The etch step *OH + *OH → *O + H2O(g) (H2O forming from OH and a neighbouring OH; once the site has reacted with 2 HBr) on bare bixbyite Y2O3(111) (1.94 nm² cell) was studied in r2SCAN+rVV10 (remark: the saddle may be that of another motion), where its calculated E_gap (thin slab, incl. surface states, TS) equals 3.51 eV.
Within PBEsol on HSE06 geometries, the complex formed by a niobium-on-hafnium substitution and an indium-on-hafnium substitution (NbHf–InHf) in m-HfO2 (charge -1, spin 1/2, about C1 symmetry, nucleus: O with 1 Nb at 1.94 Å, 1 Hf at 2.10 Å and 1 In at 2.13 Å, 1.94 Å from the atom with the most spin) is found to have a ¹⁷O A_iso of 4.07 MHz, a ¹⁷O anisotropic hfi parameter (A∥ − a)/2 of -3.66 MHz and a N↑ − N↓ in the atom's Voronoi cell of 0.027 electrons.
Argon interstitial migration in Ti5Si3 (P63/mcm, #193) (3D migration, highest saddle point, Ar with 5 Ti + 2 Si neighbours, host Ti and Si atoms relaxed off-site) was studied in r2SCAN (remark: rough, from a coarse k-mesh), where its defect relaxation volume equals 25.3 Å^3.
Within r2SCAN ΔSCF on r2SCAN+rVV10 geometries, an O atom (in C12H21O5Ti; bonded to 2 O) of the adsorbed product of the step O-Ti(C5Me5)(OMe)2* + O3 → O-Ti(OMe)2(C5Me5O3)* (earlier: Ti(C5Me5)(OMe)3 binds at O-H and loses OMe as MeOH) on α-cristobalite SiO2 (101) with silanol number αOH = 4.9 nm⁻² (single silanols) (at a coverage of 0.61/nm²) (remark: not checked against measurements; the product may have lower forms; less sure, as electrons probably drifted into a level that the hole pulls down) is found to have a ΔBE O 1s (ref. O bonded to 2 O in gas-phase O3) of -7.15 eV and a screening contribution to the O 1s CLS vs. O bonded to 2 O in gas-phase O3 of -2.43 eV.
Within r2SCAN ΔSCF on r2SCAN+rVV10 geometries, a C atom (bonded to O and 2 C) of intact adsorbed acetylacetone (enol) on bare amorphous Al2O3 (coverage 0.90 per nm²) (remark: one small patch, and a learned potential made the glass; at best metastable, as a reacted form is lower) is found to have a C 1s core ionization energy (relative to the vacuum level of the surface with no adsorbate, calibrated using one experimental peak) of 292.25 eV.
Within G0W0@ωB97X-D3(BJ)//ωB97X-D3(BJ), gaseous HfCp(NMe2)2 (name: (cyclopentadienyl)bis(dimethylamido)hafnium) (remark: not checked against measurements) is found to have an electron binding energy of occupied level 7, numbered downward from the highest with degenerate levels taken together of 12.7 eV, an electron binding energy of occupied level 8, numbered downward from the highest with degenerate levels taken together of 13.1 eV, an electron binding energy of occupied level 9, numbered downward from the highest with degenerate levels taken together of 13.4 eV, an electron binding energy of occupied level 10, numbered downward from the highest with degenerate levels taken together of 13.7 eV, an electron binding energy of occupied level 11, numbered downward from the highest with degenerate levels taken together of 14.7 eV and an electron binding energy of occupied level 12, numbered downward from the highest with degenerate levels taken together of 15.2 eV.
(Na, F) co-substituted perovskite SrZrO3 (1 Na on Sr sites and 1 F on O sites per 8 formula units) (most stable of the arrangements considered, mechanically free, symmetry Pm, pseudocubic a, b, c from shortest to longest) was studied in LDA (remark: not checked against measurements; the cell is polar, so this may be a frozen ferroelectric's response; includes local shifts around the defects), where its P_ionic from formal oxidation states equals 3.4 μC/cm².
the Si-Si bond-cleavage reaction of Si(OH)3-SiH2PH2 with OH⁻ in aqueous medium (P-doped Si cluster model) (associative pathway, 3 additional explicit waters, etchant concentration 1 mol/L) was studied in DLPNO-CCSD(T)/CBS//B3LYP-D4 plus ωB97M-V/SMD solvation (remark: this method missed its lab check; the change with temperature is unreliable), where its decadic logarithm of the Eyring–Polanyi rate per bond in s⁻¹ at 80 °C with etchant at 1 mol dm⁻³ equals 4.0.